{"compound": "(100)-oriented Cd4FeOSe4 surface", "space_group": "I-4", "system": "t_film = 9.1 Å", "method": "DFT-HSE06", "remark": "doubtful", "EA [eV]": 4.98}
{"compound": "(010)-oriented SrMn2F6 surface", "space_group": "C2/m", "system": "t_film = 8.1 Å", "method": "DFT-PBEsol", "remark": "not the ground state", "EA [eV]": 2.38}
{"compound": "TlAsS2", "space_group": "P-1", "system": "free-standing 2D crystal, 1-layer slab", "method": "HSE12", "EA [eV]": 3.24}
{"compound": "(100)-oriented ordered Cd0.5Hg0.5S0.5Se0.5 surface", "space_group": "Pmn2_1", "system": "t_film = 4.2 Å", "method": "DFT (LDA)", "EA [eV]": 4.27}
{"compound": "lead(IV) oxide (PbO2)", "space_group": "Pnma", "system": "(001) surface, t_film = 14.1 Å", "method": "DFT-r2SCAN", "remark": "doubtful: the cells may differ in a second way, such as a distortion that only some of them made, so their differences needn't come from the stated change", "EA [eV]": 7.89}
{"compound": "(11-20)-oriented In3Al2N2P3 surface", "space_group": "R3m", "system": "t_film = 3.8 Å", "method": "DFT-HSE06", "EA [eV]": 3.41}
{"compound": "(101)-oriented RaZnPF surface", "space_group": "P4/nmm", "system": "t_film = 7.6 Å", "method": "HSEsol+SOC", "EA [eV]": 2.71}
{"compound": "GeSbTe3", "space_group": "R-3", "system": "free-standing 2D crystal, 2L", "method": "DFT (LDA)", "EA [eV]": 4.60}